Computed values

| compound | symmetry | case | functional | remark | result |
|---|---|---|---|---|---|
| a 6-atom Co cluster on α-cristobalite SiO2(101) with 4.9 Si-CH3 per nm² | - | lowest form found, unreacted with the surface | r²SCAN+rVV10 | this method missed its lab check; may include a change of the surface itself; rests on an intact structure that is metastable against reacting with the surface | adatom detachment energy (one atom, final state an isolated adatom) 3.15 eV |
| (111)-oriented germanium in which every top surface atom carries one F atom | - | etch step (*Ge)3GeF + HF(g) → (*Ge)2GeF2 + *GeH (HF breaking the Ge-Ge back bond), lateral cell size: 1.25 nm² | RPBE//r²SCAN+rVV10 | r2SCAN+rVV10 missed its lab check on barriers | intrinsic activation barrier (referenced to the adsorbed reactants) 1.91 eV; backward barrier 1.03 eV; overall energy barrier (largest rise from any state to a later one) 2.04 eV |
| MoO2 adsorbed on Si-terminated tetragonal MoSi2(112) precovered with 12.1 O per nm² | - | 1.24 nm² cell | rev-vdW-DF2 | this method missed its lab check on clean surfaces; the surface itself rearranges; the layer rearranges into a higher form than its reference, and a lower one may exist; the layer has a lower arrangement that the search missed; may include a further rebuilding of the surface | ΔE_ads (negative for stable adsorption) -4.42 eV; change in adsorption energy relative to the clean surface (positive = weaker binding) 1.65 eV |
| Ir_2 supported on β-Si3N4 (10-10) with 4.5 NH2 per nm² and 4.5 NH per nm² | - | lowest-energy structure found, unreacted with the surface | rev-vdW-DF2 | the same calculation in r2SCAN+rVV10 missed its lab check; an atom lies within the surface; a lower flat form between the capping groups may have been missed; rests on an intact structure that is metastable against reacting with the surface | −E_form per atom of the adsorbed cluster, relative to isolated adatoms (positive = stable) 1.08 eV; adatom detachment energy (one atom, final state an isolated adatom) 2.16 eV |
| Cl + Ta system (two neutral atoms in free space) | - | lowest electronic state found, relative to the separated-atom limit | scalar-relativistic CCSD(T) | not checked against measurements | pair potential V(r) at r = 0.4 Å 3352.9 eV; pair potential V(r) at r = 0.45 Å 2359.6 eV; pair potential V(r) at r = 0.5 Å 1687.2 eV; pair potential V(r) at r = 0.6 Å 921.1 eV; pair potential V(r) at r = 0.7 Å 544.1 eV; pair potential V(r) at r = 0.8 Å 333.8 eV |
| pristine TiN(100) | - | reaction pyridine → C5H4N* + H* (by C-H scission, with the H going to the surface's N), 1.16 nm² periodic slab model | RPBE//r²SCAN+rVV10 | not checked against measurements; its electronic state is in doubt | ΔEr for forming the adsorbed products from the non-interacting reactants 0.97 eV |
| gaseous acetone | - | C atom (bonded to O and 2 C), one molecule in free space | r²SCAN ΔSCF on r²SCAN+rVV10 geometries | - | C 1s ionization potential (IP, relative to vacuum, aligned to one experimental line) 293.70 eV; C 1s binding energy shift relative to C bonded to 4 H in gas-phase CH4 2.86 eV; initial-state contribution to the C 1s core-level shift relative to C bonded to 4 H in gas-phase CH4 3.16 eV; C 1s BE shift due to final-state effects, referenced to C with 4 bonded H neighbors in CH4 vapor -0.30 eV |
| the reactant complex of the gas-phase ligand exchange MoI4 + SiH2Cl2 → MoClI3 + SiH2ClI | - | triplet | ωB97M-V//ωB97X-D3(BJ) | not checked against measurements | enthalpy at 298 K with respect to the infinitely separated reactants -10.8 kJ mol⁻¹ |
| amorphous In-Ga-Zn oxide (In:Ga:Zn = 1:2:1) | - | O atom (bonded to 1 In, 1 Ga and 2 Zn; 2.23 Å from the defect) at an O vacancy holding two H (charge 0; as two H on metals; the missing O was bonded to 1 Ga and 3 Zn; nearest metals Zn at 1.7 Å, Zn at 1.9 Å, Zn at 1.9 Å, Ga at 2.4 Å and In at 3.5 Å) | r2SCAN meta-GGA | such values missed their lab check; a learned potential made the glass; includes a lasting rearrangement of the glass | ¹⁷O quadrupolar coupling constant C_Q 3.84 MHz; electric field gradient asymmetry parameter 0.37 |
| an O vacancy with added H near the interface of amorphous Al2O3 on amorphous InGaZn4O7 | - | 1.0 Å into the amorphous InGaZn4O7 from interface 1 | HSE06 hybrid DFT | one site in one model; shallow levels aren't counted; the passivant doesn't stay bonded at the defect; includes a wider rearrangement of the stack; its depth differs with its charge | equilibrium trap charge state with EF at Ev of a-InGaZn4O7 3 e; stable charge q with the Fermi energy at the amorphous InGaZn4O7 conduction-band edge 1 e |
| In2O3 (amorphous) | - | O atom (bonded to 3 In; to 4 In without the defect; 2.45 Å from the defect) at an O vacancy holding one H (charge +1; as H on metal; the missing O was bonded to 3 In; nearest metals In at 1.6 Å, In at 2.2 Å, In at 2.4 Å, In at 3.1 Å and In at 3.8 Å) | r2SCAN meta-GGA | not checked against measurements; a learned potential made the glass; includes a lasting rearrangement of the glass; without the cell's charged background, about 0.2 eV higher per unit of positive charge; with the core hole its sign may differ | initial-state O 1s binding energy relative to the average for oxygen in the defect-free film -0.26 eV; initial-state O 1s core-level binding energy shift relative to the same atom in the defect-free structure -0.24 eV |
| cubic LiPt2 | No. 227 | structure optimized with r2SCAN | HSE06 + Boltzmann transport with a constant mean free path | the same calculation in r2SCAN missed its lab check | ordinary RH (295 K, B → 0) 1.78 ×10⁻¹⁰ m³/C |
| anatase TiO2:Zr (1 Zr_Ti per 8 f.u.) | - | stress-free, space group P-42m, the ideal anatase cell's axes a ≤ b, single domain at 0 K and fixed strain | DFT (PBEsol) | the same calculation in r2SCAN+rVV10 missed its lab check | average static permittivity ⟨εs⟩ 71.9; static dielectric constant along a 94.2; b-axis static k value 94.2; total (ionic + electronic) dielectric constant in the c direction 27.3 |
| amorphous phase of In-Ga-Zn-O with 1:3:2 cation stoichiometry | - | O atom (of a hydroxyl; neighbours Ga at 1.99 Å (which has 5 O), Ga at 2.02 Å (4 O), In at 2.43 Å (5 O); H at 0.971 Å; 0.97 Å from the defect) at an O vacancy holding two H (charge +2; as one H on metal and a hydroxyl; the missing O was bonded to 2 In, 1 Ga and 1 Zn; nearest metals Ga at 1.7 Å, In at 2.2 Å, Zn at 2.6 Å, In at 2.7 Å and Ga at 3.7 Å) | HSE06 ΔSCF on r²SCAN geometries | a learned potential made the glass; without the cell's charged background, about 0.2 eV higher per unit of positive charge | oxygen 1s core-level binding energy minus its mean value in the film without defects 2.38 eV |
| SiBr3 on Mo(111) | - | - | rev-vdW-DF2 | - | minimum bond length from adsorbed-species bromine to surface molybdenum 2.72 Å; minimum bond length from adsorbed-species silicon to surface molybdenum 2.35 Å; maximum Br-Si bond length within the adsorbate 2.42 Å |
| hexagonal ZnO | No. 186 | hexagonal wurtzite, shear plane (0001), shear direction [1-100], cell otherwise free to deform | RPBE | not checked against measurements | engineering shear strain γ at the ideal shear strength 33.5 % |
| gas-phase abstraction Ru(CH2CHCHCH2)(PhEt) + OH → Ru(cyclo[C(CHCH3)CHCHCHCHCH])(CH2CHCHCH2) + H2O | - | PhEt: ethylbenzene | ωB97M-V//ωB97X-D3(BJ) | - | Eckart tunneling correction factor for the highest transition state at 100 °C 1; Eckart tunneling correction factor for the highest transition state at 200 °C 1; Eckart tunneling correction factor for the highest transition state at 300 °C 1; Eckart tunneling correction factor for the highest transition state at 400 °C 1 |
| amorphous InGaZnO4 with 6.9 OH groups/nm² | - | surface Ga atom (bonded to 4 O, and to O of the adsorbate; 2.4 Å below the adsorbate-free surface's top heavy atom) beside reacted hexafluoroacetylacetone (enol) (split into C5HF6O2 (on Ga) and H (on O)), adsorbate coverage of 0.86 per nm² | HSE06 ΔSCF on r²SCAN+rVV10 geometries | its lab check passed, but had no case like this; one small patch, and a learned potential made the glass; the surface is metastable, as it has a lower form; other products may be lower | Ga 2p3/2 binding energy shift relative to the substrate peak 0.68 eV |
| cuprite Cu2O | - | copper-site indium | G0W0 from r²SCAN + r²SCAN relaxation energies | spin-orbit coupling matters here, and is left out; not converged with the cell's size; not checked against measurements | E(0/+) - E_VBM 0.36 eV |
| CH3N(CH2)NH2 on Ir(111) | - | - | r²SCAN+rVV10//rev-vdW-DF2 | the same calculation in rev-vdW-DF2 missed its lab check | formation energy E_f with respect to gaseous CH4, NH3 and H2 1.66 eV |
| GaAs (F-43m) with Zn on 3.7% of the Ga sites (8.1×10²⁰ cm⁻³) | - | periodic array of neutral dopants, at the undoped r2SCAN lattice | r2SCAN meta-GGA | the same calculation in HSE06 missed its lab check | spin-orbit-induced change in the Drude effective mass of the dopant-free host with the same number of holes in rigid bands 23 % |
| the gas-phase ion-pair formation e⁻ + GeCl4(NMe3) → GeCl3(NMe3)⁺ + Cl⁻ + e⁻ | - | - | r²SCAN-D4//ωB97X-D3(BJ) | not checked against measurements | thermodynamic threshold (T = 0 K) 5.60 eV |
| gas-phase dissociative electron attachment e⁻ + SbMe3 → SbMe2 + CH3⁻ | - | - | ωB97M-V//ωB97X-D3(BJ) | not checked against measurements | thermodynamic threshold (T = 0 K) 2.45 eV |
| amorphous phase of In-Ga-Zn-O with 2:1:3 cation stoichiometry | - | O atom (bonded to 3 In; to 4 In without the defect; 3.30 Å from the defect) at interstitial H (charge +1; as a hydroxyl; nearest metals Zn at 2.5 Å, In at 2.7 Å, In at 2.7 Å, In at 2.7 Å and Zn at 2.9 Å) | r2SCAN meta-GGA | not checked against measurements; a learned potential made the glass; includes a lasting rearrangement of the glass; without the cell's charged background, about 0.2 eV higher per unit of positive charge; with the core hole its sign may differ | initial-state O 1s binding energy relative to the average for oxygen in the defect-free film -0.57 eV; initial-state O 1s core-level binding energy shift relative to the same atom in the defect-free structure -0.64 eV |